DFT results

rev-vdW-DF2 gives the band of the Si-O stretch of OH bonded to Si (mixed with the motion of the slab's own bonds; 4 modes per cell) at the reacting site after the step O-H* + SiMe3Cl → O-SiMe2Cl* + CH4 on OH-terminated α-cristobalite SiO2(101) with 4.9 single Si-OH groups per nm² (slab model with a cell area of 1.6 nm²) (remark: not checked against measurements; the product may have lower forms) an infrared intensity (per cell, field normal to the surface) of 58 km/mol.